DFT results

At the r²SCAN level, an O atom (bonded to 1 In and 2 Ga at 1.84 to 2.24 Å) in amorphous In-Ga-Zn-O (In:Ga:Zn = 1:3:2) (no defects, quench #2) (remark: such values missed their lab check; a learned potential made the glass) shows a ¹⁷O C_Q of 6.08 MHz and a quadrupole asymmetry parameter η of 0.59.
At the LDA on r2SCAN+rVV10 geometries level, a free-standing rutile (P42/mnm) TiO2(101) slab with 6 cation layers ((2×1) surface cell of 50 Å², 2 HCl adsorbed per side) (remark: not checked against measurements; sensitive to the arrangement of H) shows a magnitude of the vacuum potential step across the slab of 0.00 eV.
According to RPBE//r2SCAN+rVV10, the etch reaction ZnO(s) + 2 HCl(g) + NMe3(g) → ZnCl2(NMe3)(g) + H2O(g) of ZnO (bulk) [P63mc] (remark: only r2SCAN+rVV10 has a lab check's verdict) has an energy of the overall reaction per atom removed of -1.44 eV.
At the rev-vdW-DF2 level, H loss from cyclo[CCH2CH(O)CHCHCH]* to the surface, giving cyclo[CCHCH(O)CHCHCH]* + H*, on Mo(110) (remark: this method missed its lab check) shows a transition-state energy relative to the adsorbed reactant of 0.46 eV.
At the transition-state theory on optB88-vdW//r2SCAN+rVV10 level, the reaction BuSH → SBu* + H* (by S-H scission; BuSH = butanethiol) on disordered RuO2 layer on Ru(0001), with 3.8 OH per nm² (a model of ruthenium's native oxide) (1.57 nm² slab cell, gas phase at 10 Pa) (remark: r2SCAN+rVV10 missed its lab check on sticking probabilities; its electronic state is in doubt; one patch of a glass that a learned potential made) shows a log10 of the forward rate constant from the adsorbed state (s⁻¹) at 250 °C of 10.2.
According to HSE06//r2SCAN+rVV10, the reaction NH2(surface) + 1/2 Cl2(g) → Cl(surface) + 1/2 N2(g) + H2(g) on a-Si3N4 with mixed NH2/NH termination (restructured, 3.4 NH2 groups/nm² exchanged for Cl) (surface unit cell of 1.16 nm²) (remark: not checked against measurements; a rebuilt layer, which a real surface needn't reach; its edge-sharing tetrahedra may be unusually reactive; one patch of a glass that a learned potential made) has a coverage-averaged reaction energy, 0 → this coverage of -0.23 eV.
According to PBEsol, Ru migration by the interstitial mechanism in monoclinic HfO2 [P21/c] (path: the lowest for long-range travel within one plane, charge +1) (remark: the supercell may bias an open shell's anisotropy; not checked against measurements) has a dE_m/dε for in-plane biaxial strain, (001) plane (ε > 0 in tension) of 27 meV/% and a strain coefficient of the migration energy under uniaxial tension along [100] of -88 meV/%.
At the r2SCAN+rVV10 level, bis(ethylcyclopentadienyl)ruthenium adsorbed on fully OH-covered 4H-SiC(0001) with one OH on each top Si site (0.98 nm² surface unit cell) (remark: on the hexagonally stacked one of this polytype's two terraces) shows a Δμ per cell on adsorption (positive for positive end outward) of 0.00 e Å, a zero-point energy correction to the adsorption energy of 0.02 eV and a harmonic adsorption entropy at 250 °C and 1 bar of -184 J/(mol K).
According to r²SCAN, the (11-21)[1-100] symmetric tilt grain boundary in AlB2-type TiB2 (remark: not checked against measurements) has a work of separation, W_sep of 5.33 J m⁻².
At the r2SCAN+rVV10 level, one Pt atom on free-standing graphene bearing a double vacancy with 4 rim substitutions alternating between N and O (adsorbed state, relaxed) (remark: the spin state depends on the k-mesh) shows a μ_Pt (Hirshfeld) of 0.72 μB and a total magnetic moment of 1 μB.
At the HSE06 on r2SCAN+rVV10 geometries level, La/Ta co-doped tetragonal Hf0.5Zr0.5O2 (P42/nmc) with 3.12% La and 3.12% Ta on the cation sites (zero pressure, one Hf15Zr15LaTaO64 SQS) (remark: the same calculation in r2SCAN+rVV10 missed its lab check) shows an energy relative to the polar orthorhombic Pca2_1 phase of 47.4 meV per formula unit.
At the B2GP-PLYP-D3(BJ)//ωB97X-D3(BJ) level, dissociative ionization of gaseous Rh(OH) by electron impact yielding Rh⁺ + OH + 2 e⁻ (remark: not checked against measurements; an atom's spin-orbit lowering may be too small) shows a minimum energy thermochemically required for the reaction at 0 K of 10.35 eV.
At the transition-state theory on r2SCAN+rVV10 level, the reaction [C4H9O3P]H* + MoO2Cl2 → [C4H9O3P]MoO2Cl* + HCl at a full inhibitor layer of butylphosphonic acid (bound by BuPO3H2 → PC4H10O3* + ½ H2; 5.6 per nm²), less one molecule per cell, on TiN(100) (clean surface) (1.78 nm² slab cell, gas phase at 10 Pa) (remark: not checked against measurements; from a constrained structure, not a true saddle; the top may be a constrained point on the way into the layer; with estimated vibrations) shows a base-10 logarithm of the reverse rate coefficient in s⁻¹ at 400 °C of 10.0 and a log10 of the reactive uptake coefficient at 400 °C of -5.2.
At the r2SCAN with HSE06 band edges level, the Zn interstitial in zinc blende CdS (dopant-favourable growth limit, μ_Zn − μ_Zn(elemental) = -0.35 eV) (remark: a lower state may be missing; not checked against measurements) shows a formation energy in the +2 charge state with the Fermi level at the valence band maximum of -1.75 eV and a formation energy (EF = Eg/2) of 0.36 eV.
According to DD-r2SCAN, an O-site vacancy in Ga1 In1 O4 Zn1 [P2/m, monoclinic] (cations ordered, O site, first shell of 1 Ga + 3 In with mean distance 2.15 Å, m_tot = 0 μB at q = +2 and 1 μB at q = +1, metastable (not lowest-energy) state at q = +1) (remark: one charge is never the lowest (negative U); such values missed their lab check) has a ΔE_rel at q = +2, initial geometry q = +1 of 1.06 eV, a Huang–Rhys factor S for relaxation in charge state +2 from the geometry of charge state +1 of 41, a ħΩ (charge +2, +2/+1 configuration coordinate) of 22 meV, a ħΩ (charge +1, +2/+1 configuration coordinate) of 20 meV and a full width at half maximum of the emission band at 0 K for hole capture at charge +1 of 0.45 eV.
At the ωB97X-D3(BJ) level, gaseous GaMe3(NH3)⁺ (doublet, cation of: amminetrimethylgallium) shows a Ga Hirshfeld charge of 0.54 e, a least positive Hirshfeld group charge among the methyl ligands of -0.06 e, a most positive Hirshfeld charge of an individual coordinated methyl group of 0.22 e, a Hirshfeld partial charge of the ammonia ligand of 0.37 e, a net Hirshfeld spin population at the Ga site of 0.13 and a lowest Hirshfeld spin population among the CH3 ligands of 0.05.
According to rev-vdW-DF2 on r2SCAN+rVV10 geometries, one Ir atom on suspended single-layer 1H-WSe2 with two vertically aligned Se vacancies, one per face (remark: the same calculation in r2SCAN+rVV10 missed its lab check) has an E_bind at the most favourable binding site, free-atom reference, positive when bound of 5.63 eV, a transition-state energy for penetration relative to the free atom of -4.82 eV, a most favourable site energy, adatom on the perfect sheet taken as zero of -2.80 eV and a relative energy of the pass-through transition state (zero: adatom on pristine sheet) of -1.99 eV.
According to optB88-vdW//rev-vdW-DF2, CHCHC/Mo3Si(110) (Si-terminated) (remark: the same calculation in rev-vdW-DF2 missed its lab check) has a formation energy (reference species: CH4(g), H2(g)) of 3.19 eV.
At the r²SCAN level, Si on Ga's site next to interstitial H in wurtzite GaN [P63mc] (charge 0, Cs symmetry, local vibrational mode: the 8th highest of 11, mostly of atoms other than the defect's H and Si, in a phonon gap) (remark: its lab check passed, but had no case like this) shows a Δω_harm (²⁸Si→³⁰Si at defect Si) of -1.2 1/cm and a harmonic wavenumber shift Δν for ¹⁵N-for-¹⁴N substitution at one nitrogen atom 1.82 Å from the defect's silicon of -8.2 1/cm.
At the r2SCAN ΔSCF on r2SCAN+rVV10 geometries level, a surface Rh atom (bonded to 9 Rh, and to Cl of the adsorbate; 0.1 Å above the adsorbate-free surface's top heavy atom; one of 7 alike) beside the adsorbed product of the step MoCl5 → MoCl4* + Cl* on clean Rh(111) surface (coverage 1.01 × 10¹⁴ cm⁻²) (remark: its lab check passed, but had no case like this; the product may have lower forms) shows a Rh 3d5/2 binding energy (referenced to the Fermi level, calibrated to one measured line) of 306.86 eV, a Rh 3d5/2 binding energy shift relative to the substrate peak of -0.36 eV, a Rh 3d5/2 CLS in the initial-state approximation, relative to the substrate peak of -0.42 eV and a final-state relaxation term in BE(Rh 3d5/2) − BE(substrate Rh 3d5/2) of 0.06 eV.
According to PBE0-D3(BJ)//ωB97X-D3(BJ), the gas-phase dissociative electron attachment e⁻ + MoO2S → MoOS⁻ + O (remark: not checked against measurements) has a minimum energy thermochemically required for the reaction at 0 K of 3.25 eV.
According to PBEsol + Boltzmann transport with a constant mean free path, Sr2Pt2Cd [Immm] (r2SCAN structure, axes a < b < c) (remark: the same calculation in r2SCAN missed its lab check; a component's sign depends on the scattering that is assumed) has an ordinary RH (B ∥ a, B → 0, 295 K) of -0.045 ×10⁻¹⁰ m³/C, a weak-field ordinary Hall coefficient at 295 K with the magnetic field along the b axis of -0.971 ×10⁻¹⁰ m³/C, a normal Hall coefficient at 295 K in a weak magnetic field parallel to c (negative for n-type conduction) of -0.630 ×10⁻¹⁰ m³/C and a direction-averaged initial slope dρ_H/dB of the ordinary Hall resistivity at 295 K (negative if electron-like) of -0.549 ×10⁻¹⁰ m³/C.
At the r²SCAN level, tetragonal (P42/nmc) HfO2 with Sn on 6.25% of the cation sites (clamped to the polar phase's (111) plane at -2% biaxial strain, in its own lowest orientation, one quasi-random Hf30Sn2O64 cell) (remark: the same calculation in r2SCAN+rVV10 missed its lab check; the tetragonal cell is distorted, and is tetragonal only on average) shows a mean static relative permittivity at constant strain of 22.8, a static relative permittivity perpendicular to the film plane, strain held fixed, 4-fold axis inclined about 55° to the normal of 16.8, a lowest principal clamped static permittivity ε^S of 15.9, a middle eigenvalue of the static dielectric tensor at fixed strain of 20.5 and a maximum principal value of the clamped static dielectric tensor (constant strain) of 32.1.
At the r2SCAN ΔSCF on r2SCAN+rVV10 geometries level, the hydroxylated MgO(111) surface with 13.1 bridging OH groups per nm² (remark: its calibration, in a metal, may not carry over) shows a Mg 2p3/2 binding energy (interior line, about 3 Å deep, referenced to the vacuum level, calibrated to one measured line) of 51.51 eV.
According to transition-state theory on rev-vdW-DF2//r2SCAN+rVV10, the reaction HfCp(NMe2)3 → Hf(C5H5)(NMe2)2* + NMe2* (HfCp(NMe2)3 = (cyclopentadienyl)tris(dimethylamido)hafnium) at a full inhibitor layer of methanesulfonic acid (bound by MeSO3H → CH3SO3* + ½ H2; 5.4 per nm²), less one molecule per cell, on bare Cu(111) (1.48 nm² cell, gas at 10 Pa) (remark: not checked against measurements; an unconfirmed saddle; the inhibitors move aside, over an unknown barrier; the product can fall back, so it assumes a further step that takes 1 s; the reference layer relaxed to a lower form; with estimated vibrations) has a base-10 logarithm of the per-site net rate in s⁻¹ at 150 °C, assuming no competing reactions of -28.1, a base-10 logarithm of the per-site net rate in s⁻¹ at 250 °C, assuming no competing reactions of -26.0 and a base-10 logarithm of the per-site net rate in s⁻¹ at 350 °C, assuming no competing reactions of -24.6.
At the ωB97M-V/SMD//B3LYP-D4 level, the first intermediate in the aqueous cleavage of the Si-O bond of Si(OSiH3)(OH)2-OSiH3 (a cluster model of SiO2) by water (3 further explicit waters, in pure water, associative path; at this point: adduct) shows a bond order (Wiberg) of the Si–O linkage to the departing fragment of 0.59, an intrinsic atomic orbital (IAO) charge on the Si center of 1.88 e and a partial charge on the leaving oxygen from intrinsic atomic orbital analysis of -1.03 e.
At the optB88-vdW//rev-vdW-DF2 level, the reaction CoCp(CO)* → Co(CO)* + (Cp)* on Co/Si-terminated CoSi(100) (remark: the same calculation in rev-vdW-DF2 missed its lab check) shows a transition-state energy relative to the adsorbed reactant of 1.22 eV.
At the ωB97M-V//ωB97X-D3(BJ) level, gaseous IrO2Br2 (name: dibromodioxoiridium) shows an O 2p weight in the hole orbital created by vertical ionization of 50 %, an Ir 5d weight in the hole orbital created by vertical ionization of 40 %, a Br 4p weight in the hole orbital created by vertical ionization of 9 % and an RMS radius of the orbital vacated by vertical ionization of 1.7 Å.
According to r²SCAN, an O atom (bonded to 3 In and 1 Zn; to 2 In and 1 Zn without the defect; 2.96 Å from the defect) at interstitial H (charge -1; as H on metal; nearest metals In at 1.7 Å, In at 3.1 Å, In at 3.3 Å, Ga at 3.6 Å and Zn at 3.7 Å) in amorphous In-Ga-Zn-O (In:Ga:Zn = 3:1:2) (remark: not checked against measurements; a learned potential made the glass; usually not the lowest form at this charge; without the cell's charged background, about 0.2 eV higher per unit of positive charge; with the core hole its sign may differ) has an initial-state O 1s binding energy relative to the average for oxygen in the defect-free film of -0.29 eV and an initial-state O 1s core-level shift (CLS) from the same atom's binding energy in the pristine structure of -0.28 eV.
At the PBEsol + Boltzmann transport with a constant relaxation time level, Pd5As [C2/m] (r2SCAN structure, axes a < b < c) (remark: the same calculation in r2SCAN missed its lab check on Hall coefficients for a constant mean free path) shows a direction-averaged initial slope dρ_H/dB of the ordinary Hall resistivity at 295 K (negative if electron-like) of -0.698 ×10⁻¹⁰ m³/C.
At the transition-state theory on r2SCAN+rVV10 (no better than guessing on published processes) level, the initial uptake of tricarbonyl(trimethylenemethane)ruthenium after the inhibitor thiophene (100 Pa; a layer with a one-molecule gap in each cell wherever it stays) on bare Ru(0001) versus methylated amorphous SiO2 (a model of SiOCH), with 2.8 Si-CH3 and 1.4 OH per nm² (gas-phase precursor at a pressure of 10 Pa) (remark: this method missed its lab check on sticking probabilities; first steps on ideal surfaces, not a film's selectivity; one patch of a glass that a learned potential made; the slab may have a lower form; this approach missed its lab check on selectivity; uptake on Ru(0001) is rough; uptake on SiOCH may be too low) shows a decadic logarithm of the uptake rate ratio r(Ru(0001))/r(SiOCH) at 150 °C of 11.0.
At the r²SCAN level, N at the Σ5 (310)[001] symmetric tilt grain boundary in fcc Ir (interstitial segregant, 4.28 atoms/nm² of boundary) (remark: the solute changed the boundary's structure) shows a nearest-neighbor N-Ir distance (shortest) of 1.94 Å, a N solute Bader net charge of -0.89 e and a normal expansion relative to the clean grain boundary of 0.22 Å.